Calculated properties

TaO2 (space group P21/c), metal: Li
functional: r2SCAN+rVV10
cathodic limit vs. Li: 2.10 V
gravimetric lithium storage capacity in the initial reduction step: 31 mAh/g

ordered Rb₀.₅Li₀.₅Cl (space group #152), metal: Li, start: crystal
functional: r2SCAN
cathodic limit vs. Li: 0.00 V
gravimetric lithium storage capacity in the initial reduction step: 0 mAh/g
Qox (first step, Li extraction): 109 mAh/g

yttrium niobium oxide YNbO₄ (space group #13), metal: Li
functional: r2SCAN
cathodic limit vs. Li: 1.35 V
gravimetric lithium storage capacity in the initial reduction step: 119 mAh/g